Calculated properties

clean InAs(110) surface, recoil ejection of As from the surface, kick along the outward normal to the As atom, which has 3 As-In bonds to the surface and is outermost, 1.57 nm² cell at 0 K, one trajectory after a recoil of 6.863 eV; r2SCAN molecular dynamics; maximum force opposing ejection of the As atom: 3.23 eV/Å; As rise at F_max: 1.28 angstrom; trajectory angle to the surface normal upon detachment of the arsenic: 36 deg; tangential kinetic energy of the arsenic atom as it breaks free of the surface: 0.37 eV; slab kinetic energy as the As atom clears the surface: 0.40 eV; maximum atomic displacement in the slab as the As atom clears the surface: 0.82 angstrom